Calculated properties

r2SCAN+rVV10 run on Ca4AsTe2Br [P2/m, no. 10] finished: electron effective mass m_e* along the b direction = 0.30 mₑ, electron effective mass along [101] = 0.31 mₑ, electron effective mass along [10−1] = 1.5 mₑ
r²SCAN run on CuCd2(PO4)2 [P-1] finished: electron effective mass along [100] = 15 mₑ